Calculated properties

gaseous VPhCl3, name: trichloro(phenyl)vanadium / ωB97M-V//ωB97X-D3(BJ) / V 3d contribution to the hole orbital after ionisation without geometry relaxation 78 % / Cl 3p contribution to the hole orbital after ionisation without geometry relaxation 18 % / root-mean-square orbital radius r_rms of the electron removed by vertical ionization 1.3 Å